DFT results

MgHgZnSe3 in Imm2 | DFT (PBEsol) | heat of formation: -0.69 eV per atom
WCo4Al in F-43m, No. 216 | r2SCAN meta-GGA (remark: doubtful) | heat of formation: 0.04 eV per atom
Ti3TaMg2C2 in P3m1 | r2SCAN meta-GGA | heat of formation: -0.53 eV per atom
Sc2Fe9Ga in P4/mmm, No. 123 | r2SCAN meta-GGA (remark: doubtful: it includes the strain energy of another functional's geometry) | heat of formation: 0.05 eV per atom
H2InCl5 in P1, No. 1 | DFT-LDA (remark: doubtful: it includes the strain energy of another functional's geometry) | heat of formation: -0.93 eV per atom
Ti2NbSn in Cmcm | DFT (PBEsol) | heat of formation: -0.38 eV per atom
Ba2ZnMoO6 in Fm-3m, No. 225 | r2SCAN meta-GGA | heat of formation: -2.64 eV per atom
NiTaMo4 in Cmmm, No. 65 | PET-OMat-S (machine-learned potential) | heat of formation: 0.10 eV per atom
Y2TaCo2 in Immm, No. 71 | DFT (PBEsol) | heat of formation: -0.18 eV per atom
HfVO4 in I-4m2 | DFT (PBEsol) | heat of formation: -2.93 eV per atom
Fe3As in Pm-3m, No. 221 | HSE06 hybrid DFT | heat of formation: -0.19 eV per atom
ScGaF6 in R-3, No. 148 | DFT (PBEsol) | heat of formation: -3.31 eV per atom